According to DFT (PBEsol), a neutral vacancy on the phosphorus sublattice (V_{P}) (site 2 of 2) in Ti₂P [P6̄2m] (27-atom host supercell, P-rich regime) (remark: doubtful: it includes the strain energy of another functional's geometry) has a defect formation enthalpy ΔHf of 4.24 eV.
According to PET-OMat-S (machine-learned potential), a neutral lithium interstitial (Liᵢ) in Ge₅Si [Cm] (biaxial ε∥ = +1.5% in (112̄0) ({110} in cubic indices), 24 atoms/cell, Ge-rich chemical potentials) has a defect formation enthalpy ΔHf of -0.13 eV.
At the PET-OMat-S (machine-learned potential) level, a neutral aluminum-on-titanium antisite defect (Al_{Ti}) (site 1 of 2) in Ti₄InAlC₂ [P6̄m2] (pure-element reservoirs, 32-atom supercell) shows a defect formation enthalpy ΔHf of 1.94 eV.
According to DFT (PBEsol), a neutral molybdenum-on-tungsten antisite defect (Mo_{W}) in TaWMoN₃ [P3m1] (pure-element reservoirs, 24-atom supercell) has a defect formation enthalpy ΔHf of -0.45 eV.
At the DFT (PBEsol) level, a neutral O vacancy in rutile SnO2 [P42/mnm] (24-atom cell, O-rich) shows a defect formation enthalpy ΔHf of 4.12 eV.
At the DFT (PBE) level, a neutral vacancy on the phosphorus sublattice (V_{P}) (next to 1 Al and 3 Ga) in Ga₃Al₃P₂As₄ [P3m1] (pure-element reservoirs, 36-atom supercell) (remark: doubtful: it includes the strain energy of another functional's geometry) shows a defect formation enthalpy ΔHf of 3.18 eV.
At the PET-OMat-S (machine-learned potential) level, a neutral vacancy on the barium sublattice (V_{Ba}) in perovskite barium zirconium sulfide (pure-element reservoirs, 40-atom supercell) shows a defect formation enthalpy ΔHf of 6.45 eV.
At the MACE-MPA-0 (machine-learned potential) level, a neutral gold-on-indium antisite defect (Au_{In}) in AuInO₂ [R3̄m] (pure-element reservoirs, 28-atom supercell) shows a defect formation enthalpy ΔHf of 4.45 eV.
According to DFT (PBEsol), a neutral vacancy on the bromine sublattice (V_{Br}) in a sheet of hafnium nitride bromide (pure-element reservoirs, 24-atom supercell) has a defect formation enthalpy ΔHf of 3.85 eV.
According to PBEsol+D3(BJ), a neutral Al-on-Ga antisite in AlGaMgO4 [R3m] (28-atom cell, from the pure elements) (remark: doubtful: it includes the strain energy of another functional's geometry) has a defect formation enthalpy ΔHf of -3.20 eV.
At the PET-OMAD-S (machine-learned potential) level, a neutral vacancy on the copper sublattice (V_{Cu}) in delafossite ScCuO₂ [R3̄m] (pure-element reservoirs, 28-atom supercell) shows a defect formation enthalpy ΔHf of 0.84 eV.
At the DFT (PBEsol) level, a neutral oxygen interstitial (Oᵢ) in Ga₂AlN₂P [P3m1] (pure-element reservoirs, 36-atom supercell) shows a defect formation enthalpy ΔHf of -1.49 eV.